Computed values

According to HSE06@PBE, the (110) face of double perovskite Cs2NaInCl6 (11.1 Å film) has an EA of 3.51 eV.

At the PBE level, AlGa5As6 (Cm) shows an atomic volume of 23.9 Å³ per atom.

At the r2SCAN level, B on the C site (B_C) (site 7 of 8) in SnSi7C8 (R3m) (12.5% B) shows a unit-cell edge length a of 3.150 Å, a unit cell dimension c of 63.10 Å, a ⟨d⟩ from the doped site to its 4 NNs of 2.018 Å and a lattice volume change on a per-atom basis of 2.672 %.

At the MACE-MPA-0 (machine-learned potential) level, the (11-20) face of TiCuAl3 (P3m1) (8.3 Å film) shows a surface energy γ of 1.22 J/m^2.

At the PET-OMat-S (machine-learned potential) level, Pt2GeSi (Pmma) shows a softest optical mode frequency at q = 0 (negative if unstable) of 39.61 cm-1.

At the LDA level, the (110) face of L10 NiCu (10.5 Å film) shows a N(E) within ~0.2 eV of E_F of 1.660 states/eV per atom.

According to r²SCAN+rVV10, the (11-20) surface of AlB2-type ZrB2 (P6/mmm) (7.9 Å film) (remark: doubtful: it includes the strain energy of another functional's geometry) has a surface energy γ of 3.81 J/m^2.

According to r2SCAN, CoTi (Pm-3m) (remark: doubtful) has a magnetic moment per atom of 0.45 μB/atom.

According to PBEsol, the (10-10) surface of wurtzite InSb (P63mc) (12.0 Å film) has an average nearest-neighbour interatomic distance of 2.798 Å, a slab thickness between the outermost nuclei of 9.941 Å and a shortest interatomic distance d_min of 2.751 Å.

According to PBE, a (001) thin film of NiGe (about 12 Å thick, with Si for the outermost Ge) has a N(E) within ~0.2 eV of E_F of 0.428 states/eV per atom.

According to PBE+D3(BJ), Bi2BrI5 (Cm) has a hole effective mass m_h* harmonically averaged over directions of 1.213 m_e, a Hill-averaged shear modulus G_H of 5.78 GPa, a Young's modulus (Voigt–Reuss–Hill average) of 14.69 GPa and a Hill-averaged Poisson ratio of 0.270.

At the PBE+D3(BJ) level, Si on the Ga site (Si_Ga) (site 2 of 3) in InGa3Se4 (P3m1) (1 in 12) shows a unit-cell edge length a of 3.841 Å, a unit cell dimension c of 16.10 Å, a ⟨d⟩ from the doped site to its 4 NNs of 2.405 Å and a lattice volume change on a per-atom basis of -0.689 %.

According to rev-vdW-DF2, Sc2InAlN4 (Pmm2) has a hole effective mass m_h* harmonically averaged over directions of 0.577 m_e.

At the PBE level, the (110) face of NbN (I4_1md) (4.1 Å film) shows an average nearest-neighbour interatomic distance of 2.089 Å, a slab thickness between the outermost nuclei of 2.879 Å and a shortest interatomic distance d_min of 2.056 Å.

According to SCAN, a neutral Tl-on-Ga antisite (Tl_Ga) in a sheet of TlGaSSe (36-atom cell, from the pure elements) (remark: doubtful: it includes the strain energy of another functional's geometry) has an energy of formation of 0.14 eV.

At the r2SCAN level, the (11-20) face of HfTaC2 (R-3m) (9.6 Å film) shows a N(E) within ~0.2 eV of E_F of 0.340 states/eV per atom.

According to PBE, the (100) face of ZrTiSi2 (Pmn2_1) (3.7 Å film) has a surface energy γ of 1.88 J/m^2.

According to PBEsol, the (11-20) face of silver subfluoride (Ag2F) (7.4 Å film) has a N(E) within ~0.2 eV of E_F of 0.137 states/eV per atom.

According to r2SCAN, Zr on the Hf site (Zr_Hf) (site 2 of 2) in HfTaN2 (Amm2) (16.7% Zr) has a N(E) within ~0.4 eV of E_F of 0.312 states/eV per atom.

At the SevenNet-0 (machine-learned potential) level, AuCuSn2 (P-3m1) shows a bulk modulus of 75 GPa.

At the PET-OMat-S (machine-learned potential) level, the (010) face of FeB-type ZrGe (5.9 Å film) shows a surface energy γ of 1.43 J/m^2.

According to MACE-MPA-0+D3(BJ) (machine-learned potential), Sn2S3Te (R-3m) has a Hill-averaged shear modulus G_H of 21.30 GPa, a Young's modulus (Voigt–Reuss–Hill average) of 54.67 GPa, an elastic stiffness constant C11 of 65.54 GPa, an elastic stiffness constant C12 of 24.39 GPa, an elastic stiffness constant C13 of 27.09 GPa and an elastic stiffness constant C33 of 97.16 GPa.

Experimentally, bulk SnO (P4/nmm) has a smallest direct gap of 2.27 eV. At the PBE0@PBE level, a sheet of SnO (Pmn21) (2 layers) shows a calculated minimum vertical band gap of 3.829 eV.

At the LDA level, the (110) face of SnGeTe2 (P4/mmm) (9.1 Å film) (remark: doubtful) shows a WF of 4.23 eV.

Experimentally, Cr (Im-3m) has a mean surface energy of 2.3 J/m² (solid at melting point). According to vdW-DF2, the (001) face of bcc Cr (9.8 Å film) (remark: doubtful: it includes the strain energy of another functional's geometry) has a surface energy γ of 2.43 J/m^2.

According to HSE06@PBE, the (11-20) face of akimotoite (MgSiO3) (9.4 Å film) has an EA of 2.46 eV.

According to PBE, the (100) face of CoP2 (P2_1/c) (10.1 Å film) has an average nearest-neighbour interatomic distance of 2.183 Å, a slab thickness between the outermost nuclei of 8.147 Å and a shortest interatomic distance d_min of 2.151 Å.

According to PBEsol, the (110) face of FeCoB (Fmmm) (3.5 Å film) has a magnetic moment per atom of 1.14 μB/atom.

According to PET-OMAD-S (machine-learned potential), the (11-20) face of HgZnSe2 (P3m1) (6.2 Å film) has a surface energy γ of 0.23 J/m^2.

According to PBEsol, a neutral Zn vacancy defect (Vac_Zn) in Mg3Zn2O5 (C2/m) (30-atom cell, from the pure elements) has an energy of formation of 4.70 eV.

At the r2SCAN level, a 2D sheet of HfSn2S6 (C2/m) (1 layer) shows an EA of 5.56 eV.

At the LDA level, V3Al3BiSb2 (C2) shows a N(E) within ~0.4 eV of E_F of 0.611 states/eV per atom, a spin polarization near the Fermi level of 7.49 %, a largest single-site spin moment (m_max) of 0.419 μ_B and a VAlBi–VAlSb mixing energy (P3112 endmembers as reference) of 6.635 meV per atom.